Calculated properties

When an H2O impurity (one molecule, intact or as two OH) in underdense amorphous InGaZnO<sub>4</sub> (4.75 g/cm³) (at a site beside a void where it rests at charge 0 as two hydroxyls, with O bonded to Zn at 2.03 Å, Zn at 2.07 Å, In at 2.20 Å, and O bonded to Zn at 1.95 Å, In at 2.19 Å) is calculated with HSE06 (relaxed in HSE06) (remark: a learned potential made the glass; not checked against measurements, and a related check on crystals missed; one site in one model; includes a lasting rearrangement of the glass), the energy as two hydroxyls less that as the whole molecule is -0.26 eV.

When one added water molecule (whole or as two hydroxyls) in amorphous In-Ga oxide (In:Ga = 3:1) (at a site beside a void where it rests at charge 0 as two hydroxyls, with O bonded to In at 2.08 Å, In at 2.18 Å, and O bonded to Ga at 2.02 Å, In at 2.11 Å) is calculated with HISS (remark: a learned potential made the glass; not checked against measurements, and a related check on crystals missed; one site in one model), the energy as two hydroxyls less that as the whole molecule is -0.37 eV.

When a single H2O inserted into amorphous In-Ga-Zn oxide (3:1:2 cation ratio) as an intact molecule or an OH pair (mean of void-adjacent sites) is calculated with HSE06 (relaxed in HSE06) (remark: a learned potential made the glass; not checked against measurements, and a related check on crystals missed), the energy as two hydroxyls less that as the whole molecule is -0.66 eV.

When a single H2O inserted into amorphous In-Ga-Zn oxide (10:1:1 cation ratio) as an intact molecule or an OH pair (at a site beside a void where it rests at charge 0 as two hydroxyls, with O bonded to Zn at 2.11 Å, In at 2.16 Å, In at 2.26 Å, and O bonded to Zn at 2.10 Å, In at 2.14 Å, In at 2.39 Å) is calculated with hybrid DFT (HSE06) (remark: a learned potential made the glass; not checked against measurements, and a related check on crystals missed; one site in one model; includes a lasting rearrangement of the glass), the energy as two hydroxyls less that as the whole molecule is -0.99 eV.

When a single H2O inserted into amorphous In-Ga-Zn oxide (4:1:1 cation ratio) as an intact molecule or an OH pair (at a site beside a void where it rests at charge 0 as two hydroxyls, with O bonded to In at 2.06 Å, In at 2.18 Å, and O bonded to Zn at 1.98 Å, In at 2.10 Å) is calculated with HSE06 (relaxed in HSE06) (remark: a learned potential made the glass; not checked against measurements, and a related check on crystals missed; one site in one model; includes a lasting rearrangement of the glass), the energy as two hydroxyls less that as the whole molecule is -1.23 eV.

We ran DD-PBE0 on a single H2O inserted into amorphous In-Ga-Zn oxide (1:1:2 cation ratio) as an intact molecule or an OH pair (at a site beside a void where it rests at charge 0 as two hydroxyls, with O bonded to Zn at 1.94 Å, Zn at 2.00 Å, In at 2.35 Å, and O bonded to Zn at 2.05 Å, In at 2.21 Å) (remark: a learned potential made the glass; not checked against measurements, and a related check on crystals missed; one site in one model; includes a lasting rearrangement of the glass) and found that its energy as two hydroxyls less that as the whole molecule is -0.99 eV.